Simulation summary

Task: estimate the DFT-HSE06 result for the (10-10) surface plane of intermetallic Fe2PtNi (space group R-3m) (6.0 Å thick film).
Answer: work function 4.49 eV

Task: estimate the r²SCAN+SOC result for the (100) surface plane of zirconium platinum germanide (Zr2PtGe2) (space group P4/mbm) (9.8 Å thick film).
Answer: work function 3.54 eV

Q: What does r²SCAN+D3(BJ) give for the (100) surface of CaMgPt2Al (space group I-4m2) (8.2 Å film)?
A: The work function is 3.70 eV.

Q: What does DFT-PBEsol give for a (110) film of Ta3Ag2 (about 7 Å thick)?
A: The work function is 4.64 eV.

Q: What does DFT (LDA) give for the (110) surface of ZrPtZn2 (space group F-43m) (8.9 Å film)?
A: The work function is 3.96 eV.

Q: What does DFT-r2SCAN give for the (110) surface plane of intermetallic Ir2Ni5Ga (space group Fmmm) (10.4 Å thick film)?
A: The work function is 5.16 eV.

Q: What does DFT-PBEsol give for the (001) surface plane of intermetallic Rh4Pd (space group Immm) (13.5 Å thick film)?
A: The work function is 4.89 eV.

Q: What does r²SCAN+D3(BJ) give for the (100) surface plane of sodium aluminum silicide (NaAlSi) (space group P4/nmm) (6.2 Å thick film)?
A: The work function is 3.88 eV.

Q: What does DFT-PBEsol give for a (110) film of Pd2AgGa (about 8 Å thick, with Li for the outermost Ag)?
A: The work function is 4.33 eV.

Q: What does DFT-HSE06 give for Sc substituting for Zr in a sheet of ZrSnSe4 (1 in 4) (remark: doubtful)?
A: The work function is 6.68 eV.

Task: estimate the vdW-DF-cx result for the (10-10) surface of MgYNi2Si2 (space group P-3m1) (7.0 Å film).
Answer: work function 4.41 eV

Task: estimate the r²SCAN+D3(BJ)-ATM result for the (11-20) surface plane of intermetallic Mg2Ag3In (space group P-3m1) (7.0 Å thick film).
Answer: work function 4.21 eV

Q: What does DFT (LDA) give for the (110) surface plane of intermetallic Mo4Cr5 (space group I4/mmm) (18.9 Å thick film)?
A: The work function is 4.54 eV.

Q: What does HSE03 give for the (110) surface plane of intermetallic Ag3Cu (space group P4/mmm) (4.0 Å thick film) (remark: doubtful)?
A: The work function is 4.35 eV.

Q: What does DFT-r2SCAN give for the (10-10) surface of Ta5Mo (space group P-3m1) (15.9 Å film)?
A: The work function is 3.79 eV.

Task: estimate the r²SCAN+rVV10 result for the (110) surface plane of intermetallic Y2Ni3 (space group Cmce) (8.8 Å thick film).
Answer: work function 3.44 eV